Computed values

Lu2IrO6 in P42/mnm by r²SCAN → maximum on-site magnetic moment 1.12 μB, volume magnetization μ0M 0.00 T, energy by which FM order is favored over the best competing order -63 meV per magnetic atom
ScF2 in P21/c by r²SCAN → maximum on-site magnetic moment 0.52 μB, volume magnetization μ0M 0.00 T, energy by which FM order is favored over the best competing order -2 meV per magnetic atom
SrCu7Mn4AlGe3Se16 in P1 by HSE06 → maximum on-site magnetic moment 4.42 μB, volume magnetization μ0M 0.00 T
Ni2MnGa in Fm-3m by r²SCAN → maximum on-site magnetic moment 3.65 μB, volume magnetization μ0M 1.15 T, Fermi-level spin polarization magnitude 57 %, energy by which FM order is favored over the best competing order 40 meV per magnetic atom; vs measured: ordered moment 3.86 μB (L2_1, for Mn), saturation magnetisation 0.603 T (Heusler, 290 K)
Sc5Nb6N12 in R-3m by r²SCAN (remark: the magnetic order is undecided) → maximum on-site magnetic moment 0.14 μB, volume magnetization μ0M 0.03 T, Fermi-level spin polarization magnitude 60 %
Mn3Fe3SiBP in P-6 by r²SCAN → maximum on-site magnetic moment 2.93 μB, volume magnetization μ0M 1.73 T, Fermi-level spin polarization magnitude 35 %, energy by which FM order is favored over the best competing order 34 meV per magnetic atom
CuMn6O13 in P-1 by r2SCAN+U → maximum on-site magnetic moment 2.70 μB, volume magnetization μ0M 0.93 T, energy by which FM order is favored over the best competing order 5 meV per magnetic atom
Ca8Mo7O28(BO3) in P1 by r2SCAN+U (remark: the magnetic order is undecided) → maximum on-site magnetic moment 0.42 μB, volume magnetization μ0M 0.02 T, energy by which FM order is favored over the best competing order 0.0 meV per magnetic atom